Calculated properties

BeMgO$_2$ in P3m1, #156 by MACE-MPA-0+D3(BJ) (machine-learned potential) -> formation enthalpy -2.7 eV atom⁻¹
ordered Mg$_{0.5}$Zn$_{0.5}$Se in P3m1, #156 by DFT-PBEsol -> formation enthalpy -0.9 eV atom⁻¹